Computed values

We ran HISS+SOC on the Hf1 Mg2 O4(100) surface [#12] (slab thickness = 10.6 Å) and found that its electron affinity χ is 1.6 eV.
When the Ag2 Sn1 Te3(110) surface [#36] (slab thickness = 6.7 Å) is calculated with hybrid DFT (HSE06), the electron affinity χ is 4.1 eV.
When the Cs2 H6 Ir1 K1(110) surface [#225] (slab thickness = 12.4 Å) is calculated with DFT (LDA), the electron affinity χ is 1.8 eV.
We ran hybrid DFT (HSE06) on the Cs2 F5 Mo1 O1(100) surface [#107] (slab thickness = 6.4 Å) and found that its electron affinity χ is 2.4 eV.
When the anticotunnite Li₂S(010) surface (slab thickness = 3.8 Å) is calculated with rSCAN, the electron affinity χ is 1.6 eV.
When the Be1 S2 Zn1(010) surface [#8] (slab thickness = 9.0 Å) is calculated with HISS, the electron affinity χ is 3.0 eV.
When a two-dimensional crystal of Hf1 Pt1 Se6 Sn1 [#146] (3-layer stack) is calculated with HSE06+D3(BJ), the electron affinity χ is 4.7 eV.
We ran TASK on a sheet of Bi2Sb2STe5 [P2/m] (1 layer) and found that its electron affinity χ is 3.9 eV.